{"formula": "HfSi2C3", "sg": "P63mc", "case": "on the lattice of TiSi2C3", "xc": "GGA-PBEsol", "calculated smallest valence-to-conduction band gap at the same k-point [eV]": 0.840}
{"formula": "NaGdO2", "sg": "I41/amd", "xc": "GGA-PBE", "remark": "without LO-TO splitting", "maximum zone-center phonon frequency (no LO-TO splitting) [cm^-1]": 392}
{"formula": "CsCl-type SiRu", "xc": "GGA-PBEsol", "near-Fermi-level density of states (DOS, window half-width ≈ 0.2 eV) [states/eV per atom]": 0.144}
{"formula": "C15 ZrMo2", "sg": "Fd-3m", "case": "+1.6% uniaxial strain along [110]", "xc": "GGA-PBEsol", "near-Fermi-level density of states (DOS, window half-width ≈ 0.2 eV) [states/eV per atom]": 0.550, "energy difference ΔE with respect to the unstrained lattice [meV per atom]": 2.431, "uniaxial stress (tension positive) [GPa]": 2.734}
{"formula": "Hf3SrBa2O9", "sg": "P4/mmm", "xc": "HSE", "calculated band gap Eg [eV]": 5.2}
{"formula": "LiYOSe", "sg": "P3m1", "xc": "r²SCAN", "directionally averaged hole effective mass (harmonic mean) [m0]": 0.634}
{"formula": "Al2Cd3Ge3C2", "sg": "P-6m2", "case": "at 3 GPa", "xc": "GGA-PBEsol", "volume per atom [Å^3/atom]": 18}
{"formula": "zinc-blende AlP", "sg": "F-43m", "case": "+2.4% biaxial strain in the (110) plane, other dimensions held", "xc": "DFT-LDA", "remark": "without LO-TO splitting", "maximum zone-center phonon frequency (no LO-TO splitting) [cm^-1]": 418, "lab value": "unstrained AlP (zincblende, F-43m): zone-centre TO phonon 54.5 meV"}
{"formula": "AlZnCuMn", "sg": "P4mm", "case": "+3.38% shear strain between [100] and [001]", "xc": "GGA-PBE", "near-Fermi-level density of states (DOS, window half-width ≈ 0.4 eV) [states/eV per atom]": 0.455, "spin polarisation in the vicinity of the Fermi level [%]": -20.85, "max. atomic spin moment ms [μB]": 2.814, "energy difference ΔE with respect to the unstrained lattice [meV per atom]": 4.545, "shearing stress (τ) [GPa]": 3.217}
{"formula": "cadmium pyroborate", "sg": "P-1", "xc": "GGA-PBE", "effective mass of electrons [m0]": 0.43}
{"formula": "GaInNAs", "sg": "P3m1", "case": "+0.8% biaxial strain in the (0001) plane", "xc": "PBE+D3", "near-Fermi-level density of states (DOS, window half-width ≈ 0.2 eV) [states/eV per atom]": 0.314, "average vF [10⁵ m/s]": 4.277}
{"formula": "ErKH2", "sg": "P-3m1", "case": "on the lattice of KLaH2", "xc": "GGA-PBEsol", "calculated band gap Eg [eV]": 0.0}